{"formula": "NbS₂", "sg": "I4₁/a, no. 88", "xc": "MACE-MPA-0 (machine-learned potential)", "remark": "doubtful: it relaxed to a cell whose proportions differ from the given one's by over 8%", "mean atomic volume [Å³ per atom]": 20}
{"formula": "SbInO3", "sg": "Cm", "xc": "LDA", "mean atomic volume [Å³ per atom]": 15}
{"formula": "Mo₁₅Co", "sg": "Pm3̄m, no. 221", "case": "ε_[111] = +1.5%, uniaxial", "xc": "PBEsol", "mean atomic volume [Å³ per atom]": 15}
{"formula": "Pd₆NiAu", "sg": "P4/mmm, no. 123", "case": "AFM, alternating (110) planes", "xc": "PBEsol", "mean atomic volume [Å³ per atom]": 14}
{"formula": "Rh₃PtAl₄", "sg": "Pmmm, no. 47", "xc": "HSE06", "mean atomic volume [Å³ per atom]": 13}
{"formula": "Ag₂CoAu₉", "sg": "C2/m, no. 12", "xc": "MACE-MPA-0 (machine-learned potential)", "mean atomic volume [Å³ per atom]": 18}
{"formula": "Sr3MnN3", "sg": "P63/m", "case": "+1% biaxial strain in the (0001) plane", "xc": "r2SCAN", "mean atomic volume [Å³ per atom]": 19}
{"formula": "Zr₅IrGa₂", "sg": "I4/mmm, no. 139", "xc": "PBEsol", "mean atomic volume [Å³ per atom]": 19}
{"formula": "MnCo2Pt8", "sg": "C2/m", "case": "-3% biaxial strain in the (100) plane", "xc": "PBEsol", "mean atomic volume [Å³ per atom]": 14}
{"formula": "Ba2GaSnAs", "sg": "P21/m", "xc": "GAM", "mean atomic volume [Å³ per atom]": 39}
{"formula": "TiMnPdCd", "sg": "Pmmm, no. 47", "case": "-0.75% (010) biaxial strain", "xc": "PET-OMat-S (machine-learned potential)", "remark": "doubtful: it relaxed to a cell whose proportions differ from the given one's by over 8%", "mean atomic volume [Å³ per atom]": 16}
{"formula": "NbMo₆", "sg": "Fmmm, no. 69", "xc": "PBEsol", "mean atomic volume [Å³ per atom]": 16}